[ωB97M-V/SMD//B3LYP-D4] the first intermediate in the aqueous cleavage of the Si-C bond of SiF3-CH3 (a cluster model of a low-k organosilicate) by F⁻ with NH4⁺, 3 further explicit waters, etchant at 1 mol/L, its parts already together, associative path; at this point: adduct: WBI of the Si–C bond to the leaving group = 0.80, IAO atomic charge at the Si centre = 1.94 e, partial charge on the leaving carbon from intrinsic atomic orbital analysis = -0.94 e
[ωB97M-V/SMD//B3LYP-D4] first transition state in the aqueous oxidation of the Si-C bond of Si(OH)3-CH3 (a cluster model of a low-k organosilicate) by H2O2, 3 further explicit waters, etchant at 1 mol/L, multistep oxidation; at this point: Si-O forms and 2 H transfers: WBI of the Si–C bond to the leaving group = 0.75, IAO atomic charge at the Si centre = 1.78 e, partial charge on the leaving carbon from intrinsic atomic orbital analysis = -0.93 e, WBI of the forming Si–O bond = 0.39
[ωB97M-V/SMD//B3LYP-D4] intermediate in the aqueous cleavage of the Si-C bond of Si(OH)3-CH3 (a cluster model of a low-k organosilicate) by OH⁻, 3 further explicit waters, etchant at 1 mol/L, associative path; at this point: adduct: WBI of the Si–C bond to the leaving group = 0.75, IAO atomic charge at the Si centre = 1.77 e, partial charge on the leaving carbon from intrinsic atomic orbital analysis = -0.92 e
[ωB97M-V/SMD//B3LYP-D4] intermediate in the aqueous cleavage of the Si-C bond of Si(OH)3-C≡CH (a cluster model of a low-k film, as made or after a plasma) by HF, 3 further explicit waters, etchant at 1 mol/L, associative path; at this point: adduct: WBI of the Si–C bond to the leaving group = 0.71, IAO atomic charge at the Si centre = 1.82 e, partial charge on the leaving carbon from intrinsic atomic orbital analysis = -0.47 e, WBI of the newly formed Si–F bond = 0.47
[ωB97M-V/SMD//B3LYP-D4] transition state in the aqueous cleavage of the Si-C bond of Si(CH3)3-CH3 (a cluster model of a low-k organosilicate) by HF2⁻, 3 further explicit waters, etchant at 1 mol/L, direct path with no adduct; at this point: Si-F forms, Si-C breaks and H transfer: WBI of the Si–C bond to the leaving group = 0.41, IAO atomic charge at the Si centre = 1.46 e, partial charge on the leaving carbon from intrinsic atomic orbital analysis = -0.92 e, WBI of the forming Si–F bond = 0.31
[ωB97M-V/SMD//B3LYP-D4] intermediate in the aqueous cleavage of the Si-C bond of Si(OH)3-C(SiH3)3 (a cluster model of SiC or SiCO) by OH⁻, 3 further explicit waters, etchant at 1 mol/L, associative path; at this point: adduct: WBI of the Si–C bond to the leaving group = 0.65, IAO atomic charge at the Si centre = 1.77 e, partial charge on the leaving carbon from intrinsic atomic orbital analysis = -1.44 e
[ωB97M-V/SMD//B3LYP-D4] transition state in the aqueous cleavage of the Si-C bond of Si(OH)3-CH2SiH3 (a cluster model of SiC or SiCO) by water, 1 further explicit water, in pure water, direct path with no adduct; at this point: Si-O forms, Si-C breaks and H transfer: WBI of the Si–C bond to the leaving group = 0.26, IAO atomic charge at the Si centre = 1.90 e, partial charge on the leaving carbon from intrinsic atomic orbital analysis = -1.20 e, WBI of the forming Si–O bond = 0.53
[ωB97M-V/SMD//B3LYP-D4] the intermediate in the aqueous cleavage of the Si-C bond of Si(OSiH3)3-CH3 (a cluster model of a low-k organosilicate) by water, 3 further explicit waters, in pure water, associative path; at this point: adduct (remark: a structure keeps a stray imaginary mode): WBI of the Si–C bond to the leaving group = 0.78, IAO atomic charge at the Si centre = 1.77 e, partial charge on the leaving carbon from intrinsic atomic orbital analysis = -0.92 e
[ωB97M-V/SMD//B3LYP-D4] first transition state in the aqueous cleavage of the Si-C bond of Si(OH)3-CH2NH2 (a cluster model of a low-k film, as made or after a plasma) by HF, 3 further explicit waters, etchant at 1 mol/L, associative path; at this point: Si-F forms: WBI of the Si–C bond to the leaving group = 0.72, IAO atomic charge at the Si centre = 1.83 e, partial charge on the leaving carbon from intrinsic atomic orbital analysis = -0.59 e, WBI of the forming Si–F bond = 0.20
[ωB97M-V/SMD//B3LYP-D4] the intermediate in the aqueous cleavage of the Si-C bond of Si(OH)3-CH2CH2SiH3 (a cluster model of SiC or SiCO) by F⁻, 3 further explicit waters, etchant at 1 mol/L, associative path; at this point: adduct: WBI of the Si–C bond to the leaving group = 0.73, IAO atomic charge at the Si centre = 1.81 e, partial charge on the leaving carbon from intrinsic atomic orbital analysis = -0.72 e, WBI of the newly formed Si–F bond = 0.39
[ωB97M-V/SMD//B3LYP-D4] transition state in the aqueous cleavage of the Si-C bond of Si(OH)3-CH2CH2SiH3 (a cluster model of SiC or SiCO) by HF2⁻, 3 further explicit waters, etchant at 1 mol/L, direct path with no adduct; at this point: Si-F forms, Si-C breaks and H transfer: WBI of the Si–C bond to the leaving group = 0.41, IAO atomic charge at the Si centre = 1.86 e, partial charge on the leaving carbon from intrinsic atomic orbital analysis = -0.70 e, WBI of the forming Si–F bond = 0.49
[ωB97M-V/SMD//B3LYP-D4] second transition state in the aqueous cleavage of the Si-C bond of Si(OH)3-C(SiH3)3 (a cluster model of SiC or SiCO) by HF2⁻, 3 further explicit waters, etchant at 1 mol/L, associative path; at this point: Si-C breaks: WBI of the Si–C bond to the leaving group = 0.10, IAO atomic charge at the Si centre = 1.97 e, partial charge on the leaving carbon from intrinsic atomic orbital analysis = -1.54 e